Computed values

We ran PBEsol on Pt3Au2 in P-3m1 (+2% biaxial strain in the (11-20) plane) and found that its lowest q = 0 optical phonon frequency ν_opt (minus sign if imaginary) is 19.92 1/cm. When orthorhombic Pt2 Ta1 Zn1 in Pmm2, orthorhombic is calculated with HSE06, the theoretical bandgap is 0.00 eV. When NiSiP in F-43m is calculated with LDA, the average volume per atom is 13.3 Å³ per atom. We ran HSE06 on orthorhombic ordered In0.4Ga0.6P0.4As0.6 in Imm2, orthorhombic and found that its average volume per atom is 24.0 Å³ per atom. We ran r2SCAN-L on trigonal S1 Zr2 in P-3m1, trigonal and found that its electronic DOS in a window of about ±0.2 eV centered on the Fermi energy is 0.368 states/eV per atom and its average Fermi velocity is 3.725 10⁵ m/s. When tetragonal Al1 Na1 Po2 in I4/mcm, tetragonal is calculated with PET-MAD-S 1.6 (machine-learned potential), the G_Hill is 8.55 GPa, the Hill-averaged Young's modulus is 22.81 GPa, the C11 is 26.63 GPa, the C12 is 24.26 GPa, the C13 is 10.58 GPa and the C33 is 66.74 GPa. We ran PBEsol on hexagonal Al2 Ir1 Mg4 Pt1 in P-6m2, hexagonal and found that its electronic DOS in a window of about ±0.2 eV centered on the Fermi energy is 0.433 states/eV per atom, its G_Hill is 47.26 GPa, its Hill-averaged Young's modulus is 122.1 GPa, its C11 is 183.7 GPa, its C12 is 92.15 GPa and its C13 is 59.00 GPa. When In2BiSbSe4Te2 in Cm is calculated with HSE06+D3(BJ) (remark: doubtful), the CBM effective mass is 0.23 m0. When CsKCaBrI3 in Imm2 is calculated with MACE-MPA-0 (machine-learned potential), the lowest q = 0 optical phonon frequency ν_opt (minus sign if imaginary) is -25.01 1/cm. When cubic Nb1 O3 Pb1 in Pm-3m, cubic is calculated with PBEsol, the lowest q = 0 optical phonon frequency ν_opt (minus sign if imaginary) is 31.82 1/cm. When rhombohedral As1 Cd1 Li1 in R-3m, rhombohedral is calculated with rev-vdW-DF2, the E_form is -0.30 eV atom⁻¹. We ran r2SCAN on orthorhombic Hf1 O4 V2 in Imma, orthorhombic and found that its magnetic moment per atom is 0.00 μB/atom. We ran PET-OMAD-S (machine-learned potential) on monoclinic Cl4 Cs1 O1 V1 in C2, monoclinic and found that its average volume per atom is 27.0 Å³ per atom. When monoclinic Al2 Au3 Ga1 Se6 in C2/m, monoclinic is calculated with PET-OMat-S (machine-learned potential), the E_form is -0.45 eV atom⁻¹. We ran r2SCAN on trigonal Ca1 Ge2 Mg1 Pd2 in P-3m1, trigonal and found that its resistivity ρ at 300 K is 25.2 μΩ cm. We ran PBEsol on tetragonal ordered In2As0.5P0.5Bi in I-4, tetragonal and found that its theoretical bandgap is 0.00 eV. We ran TM on tetragonal ordered Zr0.5Hf0.5Ru in P4/mmm, tetragonal and found that its electronic DOS in a window of about ±0.2 eV centered on the Fermi energy is 0.230 states/eV per atom and its average Fermi velocity is 5.752 10⁵ m/s. When TiVW2N2 in Imm2 is calculated with vdW-DF, the electronic DOS in a window of about ±0.2 eV centered on the Fermi energy is 0.498 states/eV per atom. When orthorhombic Pt3 Rh1 in Cmmm, orthorhombic is calculated with LDA, the electronic DOS in a window of about ±0.2 eV centered on the Fermi energy is 1.764 states/eV per atom and the average Fermi velocity is 3.482 10⁵ m/s. When cubic Mo4 Sc1 Ta1 in F-43m, cubic is calculated with PBEsol+DMFT, the maximum long-time d-shell magnetic moment in the paramagnetic phase is 0.057 μB, the max. d-shell μ_inst is 1.763 μB and the quasiparticle mass enhancement is 1.067. When rhombohedral ordered Hg0.2Zn0.8Te in R3m, rhombohedral (external pressure of 2 GPa) is calculated with HSE06, the theoretical smallest valence-to-conduction band gap at the same k-point is 1.432 eV. When Sn2Ge2PAs3 in C2 is calculated with r2SCAN, the lowest q = 0 optical phonon frequency ν_opt (minus sign if imaginary) is 40.53 1/cm. We ran PET-MAD-S 1.6 (machine-learned potential) on tetragonal Ga1 K1 S4 Sn1 in I-4, tetragonal (remark: without LO-TO splitting) and found that its highest-frequency Γ mode without LO–TO splitting is 367 1/cm. We ran vdW-DF3-opt1 on tetragonal Li1 Ni1 P1 in P4/nmm, tetragonal and found that its average volume per atom is 13.1 Å³ per atom.